When HfW3N2 [P4mm] is calculated with RPA@r2SCAN, the ΔEf is -0.59 eV atom⁻¹.

When IrAl8 [I4/mmm] (at 20 GPa) is calculated with mBEEF, the DOS within ~0.2 eV of EF is 0.373 states/eV per atom.